DFT-r2SCAN run on Ta3Sb (space group Pm-3n) finished: calculated band gap = 0.0 eV; vs measured: band gap = 0 eV (A15, a metal, no gap)
r2SCAN, Reuss's bound at 300 K run on Ta3V2WC (space group Fd-3m) finished: Reuss bulk modulus at 300 K by r2SCAN = 242.6 GPa
DFT-r2SCAN run on Ti3WC4 (space group P6_3/mmc) finished: formation energy = -0.8 eV per atom
Boltzmann equation in the hybrid HSE06 run on VB2O4 (space group C2/c), temperature: 300, grain: 20 finished: mean width of the phonons, as a share of their frequency, at 300 K by the Boltzmann equation in HSE06 = 0.46 %, share of the lattice thermal conductivity that is tunnelling between modes at 300 K by the Boltzmann equation in HSE06 = 0.82 %
r2SCAN+rVV10 run on Zn3Al5SiSb3Te4 (space group Pm) finished: formation energy = -0.3 eV per atom
DFT-r2SCAN run on MoC (space group Pm-3m) finished: density = 7.26 g/cm³, energy above competing phases = 876 meV/atom, cohesive energy = 5.91 eV/atom, states at Fermi level = 0.64 per eV per atom; vs measured: MoC (phase not stated): density = 8.5 g/cm³ (pycnometry)
DFT-r2SCAN run on Sc6Ir12Ga2Al3Sn (space group P4/mmm) finished: formation energy = -0.9 eV per atom
r2SCAN, for the best-conducting or the mean polarisation run on Pd5Te4 (space group Pmm2), wavelength: 633, thickness: 10 (remark: above a zero of ε1 at 3.48 eV that is too damped to count) finished: energy of the lowest plasmon for the best-conducting or the mean polarisation = 15.22 eV
DFT-HSE06 run on TeSe2 (space group P-1) finished: calculated band gap = 0.7 eV
HSE06, with r2SCAN's spin-orbit correction run on Ba3P2S8 (space group P2_1/c) finished: calculated band gap in the photodiode = 3.22 eV
DFT-r2SCAN run on CaSi(BO3)2(01-18) surface (space group R-3) finished: surface energy = 0.9 J/m²
DFT-r2SCAN run on Cu3In2AlO6 (space group C2/m) finished: volume = 12 Å³ per atom
the Wannier-Mott model (on r2SCAN's masses and permittivity) run on AlSeBr (space group P3m1) finished: binding energy of the exciton by the Wannier-Mott model = 0.156 eV, radius of the exciton by the Wannier-Mott model = 11.2 Å
r2SCAN+rVV10 run on Rb2Li2Mg3H5F5 (space group Immm) finished: formation energy = -1.9 eV per atom
DFT-r2SCAN run on Pt5Al2O4 (space group P-3m1) finished: density = 13.82 g/cm³, energy above competing phases = 27 meV/atom, states at Fermi level = 0.30 per eV per atom
r2SCAN+U run on CsTlTi4V6O24 (space group P2_1) finished: bulk modulus = 75 GPa